Computed values

| compound | symmetry | case | functional | γ_surf [J/m²] |
|---|---|---|---|---|
| HfNiCu2 | Pmmn | (201) face, no spin | r2SCAN | 1.83 |